Calculated properties

## InCl3(ads) on bare α-phase Al2O3(0001), coverage 0.73 per nm², intact
r2SCAN+rVV10 results
remark: not checked against measurements; counts from the monomer, though the vapour can be largely dimers
adsorption energy (negative if bound): -5.04 eV

## W(NtBu)2(NMe2)2 adsorbed on dried amorphous SiO2, with strained, exposed Si and 1.4 free OH per nm², coverage 0.34 per nm², intact
RPBE-D3//r2SCAN+rVV10 results
remark: the same calculation in r2SCAN+rVV10 missed its lab check; one small patch, and a learned potential made the glass; the surface is metastable, as it has a lower form
adsorption energy (negative if bound): -2.68 eV

## MoOCl4 adsorbed on Mo(321) precovered with 10.8 O per nm², 1.11 nm² cell
optB88-vdW//rev-vdW-DF2 results
remark: the same calculation in rev-vdW-DF2 missed its lab check on clean surfaces; the layer rearranges into a higher form than its reference, and a lower one may exist; it may split as it lands
adsorption energy E_ads (negative = bound): -3.35 eV
weakening of adsorption relative to the clean surface (positive if weaker): 3.44 eV

## atomic O adsorbed on β-Si3N4(0001) with 6.0 Cl and 6.0 NH per nm², coverage 0.67 per nm²
RPBE-D3//r2SCAN+rVV10 results
remark: not checked against measurements; at best metastable, as a reacted form is lower in r2SCAN+rVV10; a bond of the surface opens
adsorption energy (negative if bound): -2.12 eV
adsorption energy with respect to 1/2 O2(g): 0.78 eV

## SiH2(NEt2)2 adsorbed on fluorinated monoclinic ZrO2(-111), with 18.0 F per nm², coverage 0.75 per nm², intact
rev-vdW-DF2//r2SCAN+rVV10 results
remark: not checked against measurements; the surface is metastable, as it has a lower form; a bond of the surface opens
adsorption energy (negative if bound): -0.88 eV

## RuO4 adsorbed on Ru(10-15) precovered with 8.9 O per nm², 1.35 nm² cell
rev-vdW-DF2 results
remark: this method missed its lab check on clean surfaces; the layer rearranges into a higher form than its reference, and a lower one may exist; the search may have missed a lower arrangement of the layer
adsorption energy E_ads (negative = bound): -3.74 eV

## CO2 adsorbed on Ru/Si-terminated CsCl-type RuSi(110)
r2SCAN+rVV10//rev-vdW-DF2 results
remark: the same calculation in rev-vdW-DF2 missed its lab check
adsorption energy E_ads (negative = bound): -0.23 eV
formation energy taking H2O(g), CH4(g) and H2(g) as reference states: 2.10 eV

## AlMe2(OiPr) adsorbed on bare MgO(100), coverage 0.71 per nm², intact
HSE06-D3//r2SCAN+rVV10 results
remark: not checked against measurements; counts from the monomer, though the vapour can be largely dimers
adsorption energy (negative if bound): -3.03 eV

## SiMe3(OH) adsorbed on hydroxylated monoclinic HfO2(-111), with 2.3 terminal OH and 2.3 bridging OH per nm², coverage 0.76 per nm², intact
rev-vdW-DF2//r2SCAN+rVV10 results
remark: not checked against measurements
adsorption energy (negative if bound): -1.37 eV

## H2 adsorbed on C-precovered Ir(111) with 3.9 C atoms per nm², 1.03 nm² cell
rev-vdW-DF2 results
remark: this method missed its lab check on clean surfaces; an adsorbed state may be short-lived; only a state on top of the layer, and a chemisorbed one may have been missed
adsorption energy E_ads (negative = bound): -0.04 eV

## atomic F adsorbed on Si(111), with one CH3 on each top Si atom, coverage 0.87 per nm²
RPBE-D3//r2SCAN+rVV10 results
remark: not checked against measurements; a bond of the surface opens
adsorption energy (negative if bound): -2.69 eV
adsorption energy with respect to 1/2 F2(g): -1.71 eV

## ZrCp(NMe2)3 adsorbed on bare Ge(100), with buckled dimers (p(2×2)), coverage 0.78 per nm², intact
r2SCAN+rVV10 results
remark: this method missed its lab check
adsorption energy (negative if bound): -2.08 eV

## cyclic CH2CH2CH2CH2CH2CH2 adsorbed on the W(110) surface
r2SCAN+rVV10//rev-vdW-DF2 results
remark: the same calculation in rev-vdW-DF2 missed its lab check
adsorption energy E_ads (negative = bound): -0.77 eV
E_f (vs. CH4(g), H2(g)): 3.58 eV

## SiH3OC(CF3)(CHC(CF3)(O))/Rh(211)
rev-vdW-DF2 results
remark: this method missed its lab check; some starts fell apart, so it may be short-lived
adsorption energy E_ads (negative = bound): -2.41 eV
formation energy, gas references H2O, CH4, SiH4, HF and H2: 7.11 eV

## OH on bare C54-phase TiSi2(001), coverage 0.64 per nm², intact
r2SCAN+rVV10 results
remark: not checked against measurements; the thin slab distorts; the surface is metastable, as it has a lower form
adsorption energy (negative if bound): -4.37 eV

## SiH4 adsorbed on bare Al(111), coverage 0.91 per nm², intact
rev-vdW-DF2 results
remark: the same calculation in r2SCAN+rVV10 missed its lab check
adsorption energy (negative if bound): -0.20 eV

## chlorine adatom on a clean copper (110) surface, coverage 0.93 per nm²
RPBE results
remark: the same calculation in r2SCAN+rVV10 missed its lab check
adsorption energy (negative if bound): -3.28 eV
adsorption energy with respect to 1/2 Cl2(g): -1.98 eV

## MoOBr adsorbed on Si-terminated hexagonal MoSi2(10-11)
rev-vdW-DF2 results
remark: this method missed its lab check
adsorption energy E_ads (negative = bound): -5.55 eV
reaction energy to form it from solid molybdenum and gaseous HBr, H2O and H2: -2.16 eV

## SiF2 on the Co/Si-terminated (110) surface of CoSi2
rev-vdW-DF2 results
remark: this method missed its lab check
adsorption energy E_ads (negative = bound): -1.94 eV
formation energy taking HF(g), SiH4(g) and H2(g) as reference states: -3.03 eV

## Al(N(CH3)2)Cl2 adsorbed on Al/Ni-terminated NiAl(110)
optB88-vdW//rev-vdW-DF2 results
remark: the same calculation in rev-vdW-DF2 missed its lab check
adsorption energy E_ads (negative = bound): -2.26 eV
formation energy referenced to solid Al and gas-phase CH4, NH3, HCl and H2: -3.10 eV

## H2 adsorbed on the Al-terminated RuAl(100) surface precovered with 7.4 Al atoms/nm², 1.07 nm² cell
rev-vdW-DF2 results
remark: this method missed its lab check on clean surfaces; a stray imaginary mode, so a lower structure may lie near
adsorption energy E_ads (negative = bound): -0.08 eV
weakening of adsorption relative to the clean surface (positive if weaker): -0.03 eV

## O2 adsorbed on bare Pd(111), coverage 0.95 per nm², intact
vdW-DF2 results
remark: the same calculation in r2SCAN+rVV10 missed its lab check
adsorption energy (negative if bound): -0.92 eV

## CO on a suspended single layer of MoS2, coverage 0.72 per nm², intact
RPA+rSE@PBEsol//r2SCAN+rVV10 results
remark: not checked against measurements
adsorption energy (negative if bound): -0.09 eV

## ZrCp(NMe2)3 adsorbed on bare anatase TiO2(101), coverage 0.52 per nm², intact
HSE06-D3//r2SCAN+rVV10 results
remark: not checked against measurements
adsorption energy (negative if bound): -1.94 eV

## TiCl4 adsorbed on fluorinated bixbyite In2O3(111), with 3.4 bridging F per nm², coverage 0.56 per nm², intact
ωB97M-V//r2SCAN+rVV10 results
remark: not checked against measurements; a bond of the surface opens
adsorption energy (negative if bound): -2.21 eV

## MeOH adsorbed on amorphous InGaZnO4 with 6.9 OH per nm², coverage 0.86 per nm², intact
rev-vdW-DF2//r2SCAN+rVV10 results
remark: not checked against measurements; one small patch, and a learned potential made the glass; the surface is metastable, as it has a lower form; at best metastable, as a reacted form is lower in r2SCAN+rVV10
adsorption energy (negative if bound): -0.86 eV

## HfF4(ads) on bare α-phase MoO3(010), coverage 0.77 per nm², intact
rev-vdW-DF2//r2SCAN+rVV10 results
remark: not checked against measurements
adsorption energy (negative if bound): -0.56 eV

## HCOOH on the bare (110) surface of rutile SnO2, coverage 0.78 per nm², intact
rev-vdW-DF2//r2SCAN+rVV10 results
remark: depends on the slab's thickness; at best metastable, as a reacted form is lower in r2SCAN+rVV10
adsorption energy (negative if bound): -1.20 eV

## MeSH adsorbed on bare θ-TaN(0001), ending in Ta, coverage 1.12 per nm², intact
RPBE results
remark: the same calculation in r2SCAN+rVV10 missed its lab check; the surface is metastable, as it has a lower form; at best metastable, as a reacted form is lower in r2SCAN+rVV10
adsorption energy (negative if bound): -1.35 eV

## RuCp2 adsorbed on bare Cu2O(111), coverage 0.81 per nm², intact
RPBE-D3//r2SCAN+rVV10 results
remark: not checked against measurements
adsorption energy (negative if bound): -1.17 eV

## EtOH adsorbed on GaN(0001), with NH2 on three in four of the top Ga atoms and NH3 on the rest, coverage 0.95 per nm², intact
HSE06-D3//r2SCAN+rVV10 results
remark: not checked against measurements; the slab has an unscreened polarization field
adsorption energy (negative if bound): -0.45 eV

## Al(dmap)(CH3)2 adsorbed on Ni(111), dmap: 1-dimethylamino-2-propoxide
optB88-vdW//rev-vdW-DF2 results
remark: the same calculation in rev-vdW-DF2 missed its lab check
adsorption energy E_ads (negative = bound): -1.38 eV
formation energy referenced to solid Al and gas-phase CH4, H2O, NH3 and H2: 2.53 eV